DFT results

With HSE06 on r2SCAN geometries, we obtain for an O atom (bonded to 3 In and 1 Ga; 3.48 Å from the defect) at interstitial H (charge +1; as a hydroxyl; nearest metals Zn at 2.5 Å, In at 2.6 Å, Ga at 2.6 Å, In at 2.7 Å and In at 3.0 Å) in amorphous oxide with a metal composition of In:Ga:Zn = 4:1:1 (remark: such values missed their lab check; a learned potential made the glass) an oxygen-17 quadrupolar coupling C_Q of -1.54 MHz. Calculations on an O atom (bonded to 1 In, 2 Ga and 1 Zn; 2.89 Å from the defect) at an O vacancy holding two H (charge 0; as two H on metals; the missing O was bonded to 1 In, 1 Ga and 1 Zn; nearest metals Zn at 2.1 Å, In at 2.1 Å, Zn at 2.7 Å, Ga at 3.0 Å and Ga at 3.1 Å) in amorphous phase of InGaZnO4 (3 K/ps quench) with LAK on r2SCAN geometries (remark: such values missed their lab check; a learned potential made the glass; the sign means little, as η is near 1) yield an oxygen-17 quadrupolar coupling C_Q of -2.72 MHz. Calculations on an O atom (bonded to 2 In and 1 Ga; 2.58 Å from the defect) at an O vacancy holding one H (charge +1; as H on metal; the missing O was bonded to 1 In and 2 Ga; nearest metals Ga at 1.7 Å, Ga at 1.9 Å, In at 2.2 Å, Ga at 3.4 Å and In at 3.4 Å) in amorphous oxide with a metal composition of In:Ga:Zn = 1:4:1 with HSE06 on r2SCAN geometries (remark: such values missed their lab check; a learned potential made the glass) yield an oxygen-17 quadrupolar coupling C_Q of 5.54 MHz. With LAK on r2SCAN geometries, we obtain for an O atom (bonded to 1 In, 1 Ga and 2 Zn; 2.99 Å from the defect) at an O vacancy (charge 0; the missing O was bonded to 3 In and 1 Zn; nearest metals Zn at 1.7 Å, In at 1.8 Å, In at 2.2 Å, In at 2.6 Å and Zn at 3.5 Å) in amorphous oxide with a metal composition of In:Ga:Zn = 2:1:1 (remark: such values missed their lab check; a learned potential made the glass; the sign means little, as η is near 1) an oxygen-17 quadrupolar coupling C_Q of 2.40 MHz. With LAK on r2SCAN geometries, we obtain for an O atom (bonded to 1 In, 1 Ga and 2 Zn; to 1 In, 1 Ga and 1 Zn without the defect; 3.52 Å from the defect) at interstitial H (charge +1; as a hydroxyl; nearest metals Zn at 2.4 Å, In at 2.7 Å, In at 2.7 Å, In at 2.7 Å and Ga at 3.4 Å) in amorphous oxide with a metal composition of In:Ga:Zn = 3:1:2 (remark: such values missed their lab check; a learned potential made the glass) an oxygen-17 quadrupolar coupling C_Q of 2.86 MHz. Calculations on an O atom (bonded to 3 Ga; 2.32 Å from the defect) at an O vacancy holding two H (charge 0; as two H on metals; the missing O was bonded to 3 Ga; nearest metals Ga at 1.7 Å, Ga at 1.9 Å, Ga at 2.1 Å, Ga at 2.9 Å and Ga at 3.2 Å) in amorphous Ga2O3 with LAK on r2SCAN geometries (remark: such values missed their lab check; a learned potential made the glass) yield an oxygen-17 quadrupolar coupling C_Q of 5.42 MHz. With LAK on r2SCAN geometries, we obtain for an O atom (bonded to 2 In and 1 Ga; 3.64 Å from the defect) at interstitial H (charge -1; as a hydroxyl; nearest metals In at 2.6 Å, In at 2.8 Å, In at 2.9 Å, Ga at 3.0 Å and In at 3.1 Å) in amorphous oxide with a metal composition of In:Ga:Zn = 2:2:1 (remark: such values missed their lab check; a learned potential made the glass; the structure isn't a minimum in HSE06; metals trap two of the electrons, and in HSE06 such forms are almost never as stable as charge +1; includes a lasting rearrangement of the glass) an oxygen-17 quadrupolar coupling C_Q of 4.39 MHz. Calculations on an O atom (bonded to 4 In at 2.15 to 2.27 Å) in amorphous In-Zn oxide (In:Zn = 1:1) (defect-free, quenched sample 2) with LAK on r2SCAN geometries (remark: such values missed their lab check; a learned potential made the glass) yield an oxygen-17 quadrupolar coupling C_Q of 2.86 MHz. Calculations on an O atom (bonded to 4 Ga at 1.92 to 2.28 Å) in amorphous In-Ga-O with In:Ga = 1:5 (quenched sample no. 2, free of defects) with r2SCAN meta-GGA (remark: such values missed their lab check; a learned potential made the glass; the sign means little, as η is near 1) yield an oxygen-17 quadrupolar coupling C_Q of 1.64 MHz and a η_Q of 0.97. Calculations on an O atom (bonded to 3 Zn; 3.30 Å from the defect) at an O vacancy holding one H (charge -1; as H on metal; the missing O was bonded to 2 In and 2 Zn; nearest metals In at 2.2 Å, In at 2.2 Å, Zn at 2.5 Å, Zn at 2.9 Å and Zn at 3.0 Å) in amorphous In-Ga-Zn oxide (In:Ga:Zn = 2:1:2) with LAK on r2SCAN geometries (remark: such values missed their lab check; a learned potential made the glass; it may ionize in a larger cell; metals trap two of the electrons, and in HSE06 such forms are almost never as stable as charge +1; includes a lasting rearrangement of the glass) yield an oxygen-17 quadrupolar coupling C_Q of 4.78 MHz. Calculations on an O atom (bonded to 1 Ga and 2 Zn at 1.84 to 2.00 Å) in amorphous Ga-Zn oxide (Ga:Zn = 1:1) (defect-free, quenched sample 1) with HSE06 on r2SCAN geometries (remark: such values missed their lab check; a learned potential made the glass) yield an oxygen-17 quadrupolar coupling C_Q of 5.53 MHz. With HSE06 on r2SCAN geometries, we obtain for an O atom (bonded to 2 Ga and 1 Zn at 1.82 to 2.03 Å) in amorphous oxide with a metal composition of In:Ga:Zn = 1:1:2 (quenched sample no. 5, free of defects) (remark: such values missed their lab check; a learned potential made the glass) an oxygen-17 quadrupolar coupling C_Q of 5.54 MHz. Calculations on an O atom (bonded to 2 In and 2 Ga; 3.06 Å from the defect) at an O vacancy (charge 0; the missing O was bonded to 2 In and 1 Ga; nearest metals Ga at 1.6 Å, In at 2.2 Å, In at 2.6 Å, Ga at 3.0 Å and In at 3.6 Å) in amorphous In-Ga-O with In:Ga = 3:1 with HSE06 on r2SCAN geometries (remark: such values missed their lab check; a learned potential made the glass) yield an oxygen-17 quadrupolar coupling C_Q of -2.67 MHz. Calculations on an O atom (bonded to 2 In and 2 Zn; 2.92 Å from the defect) at interstitial H (charge -1; as H on metal; nearest metals In at 1.8 Å, In at 2.3 Å, In at 2.4 Å, Zn at 2.7 Å and In at 3.4 Å) in amorphous oxide with a metal composition of In:Ga:Zn = 5:1:3 with r2SCAN meta-GGA (remark: such values missed their lab check; a learned potential made the glass; usually not the lowest form at this charge; includes a lasting rearrangement of the glass) yield an oxygen-17 quadrupolar coupling C_Q of 1.55 MHz and a η_Q of 0.79. Calculations on an O atom (bonded to 1 In and 3 Zn at 1.95 to 2.28 Å) in amorphous In-Zn oxide (In:Zn = 1:3) (defect-free, quenched sample 4) with HSE06 on r2SCAN geometries (remark: such values missed their lab check; a learned potential made the glass) yield an oxygen-17 quadrupolar coupling C_Q of 3.41 MHz. With HSE06 on r2SCAN geometries, we obtain for an O atom (bonded to 2 In and 1 Ga; 3.73 Å from the defect) at an O vacancy holding one H (charge -1; as H on metal; the missing O was bonded to 3 In and 1 Ga; nearest metals Ga at 1.4 Å, In at 2.0 Å, In at 2.5 Å, In at 3.6 Å and Ga at 3.9 Å) in amorphous In-Ga-Zn oxide (In:Ga:Zn = 3:1:1) (remark: such values missed their lab check; a learned potential made the glass; metals trap two of the electrons, and in HSE06 such forms are almost never as stable as charge +1) an oxygen-17 quadrupolar coupling C_Q of 5.59 MHz. Calculations on an O atom (bonded to 3 In and 1 Zn; 3.87 Å from the defect) at interstitial H (charge -1; as H on metal; nearest metals In at 1.8 Å, In at 2.1 Å, Ga at 2.9 Å, In at 3.6 Å and In at 3.7 Å) in amorphous In-Ga-Zn oxide (In:Ga:Zn = 10:1:1) with HSE06 on r2SCAN geometries (remark: such values missed their lab check; a learned potential made the glass; usually not the lowest form at this charge) yield an oxygen-17 quadrupolar coupling C_Q of 2.04 MHz. With r2SCAN meta-GGA, we obtain for an O atom (bonded to 2 In and 2 Zn at 1.95 to 2.31 Å) in amorphous oxide with a metal composition of In:Ga:Zn = 1:1:4 (quenched sample no. 1, free of defects) (remark: such values missed their lab check; a learned potential made the glass) an oxygen-17 quadrupolar coupling C_Q of 2.61 MHz and a η_Q of 0.89. Calculations on an O atom (bonded to 3 In and 1 Ga; 3.43 Å from the defect) at an O vacancy (charge +2; the missing O was bonded to 1 In and 2 Ga; nearest metals Ga at 1.9 Å, In at 2.5 Å, Ga at 2.7 Å, In at 3.4 Å and Ga at 3.5 Å) in amorphous In-Ga-O with In:Ga = 1:1 with r2SCAN meta-GGA (remark: such values missed their lab check; a learned potential made the glass; includes a lasting rearrangement of the glass) yield an oxygen-17 quadrupolar coupling C_Q of 3.11 MHz and a η_Q of 0.19. Calculations on an O atom (bonded to 2 In and 2 Ga at 1.99 to 2.33 Å) in amorphous oxide with a metal composition of In:Ga:Zn = 2:1:3 (quenched sample no. 1, free of defects) with HSE06 on r2SCAN geometries (remark: such values missed their lab check; a learned potential made the glass) yield an oxygen-17 quadrupolar coupling C_Q of 1.45 MHz. With r2SCAN meta-GGA, we obtain for an O atom (bonded to 1 In and 3 Zn; 3.00 Å from the defect) at an O vacancy holding two H (charge +2; as one H on metal and a hydroxyl; the missing O was bonded to 1 In, 1 Ga and 2 Zn; nearest metals Ga at 1.8 Å, Zn at 2.1 Å, In at 2.5 Å, Zn at 2.9 Å and Zn at 3.5 Å) in amorphous oxide with a metal composition of In:Ga:Zn = 4:2:3 (remark: such values missed their lab check; a learned potential made the glass) an oxygen-17 quadrupolar coupling C_Q of 1.91 MHz and a η_Q of 0.10. With HSE06 on r2SCAN geometries, we obtain for an O atom (of a hydroxyl; neighbours Ga at 1.88 Å (which has 5 O), In at 2.21 Å (6 O); H at 0.971 Å; 0.97 Å from the defect) at interstitial H (charge +1; as a hydroxyl; nearest metals Ga at 2.4 Å, In at 2.4 Å, Zn at 2.5 Å, Ga at 2.6 Å and Ga at 2.9 Å) in amorphous oxide with a metal composition of In:Ga:Zn = 2:3:1 (remark: such values missed their lab check; a learned potential made the glass; the sign means little, as η is near 1) an oxygen-17 quadrupolar coupling C_Q of 7.04 MHz and a η_Q of 0.82. Calculations on an O atom (bonded to 1 Ga and 2 Zn; 3.01 Å from the defect) at an O vacancy (charge +2; the missing O was bonded to 4 Zn; nearest metals Zn at 2.4 Å, Zn at 2.5 Å, Zn at 2.5 Å, Zn at 2.7 Å and Zn at 3.6 Å) in amorphous Ga-Zn-O with Ga:Zn = 1:5 with r2SCAN meta-GGA (remark: such values missed their lab check; a learned potential made the glass) yield an oxygen-17 quadrupolar coupling C_Q of -3.65 MHz and a η_Q of 0.69. With r2SCAN meta-GGA, we obtain for an O atom (bonded to 2 Ga and 1 Zn; 2.89 Å from the defect) at an O vacancy (charge 0; the missing O was bonded to 3 Ga; nearest metals Ga at 1.4 Å, Ga at 1.6 Å, Ga at 2.3 Å, Ga at 3.4 Å and Zn at 3.4 Å) in amorphous Ga-Zn-O with Ga:Zn = 2:1 (remark: such values missed their lab check; a learned potential made the glass) an oxygen-17 quadrupolar coupling C_Q of 5.63 MHz and a η_Q of 0.86.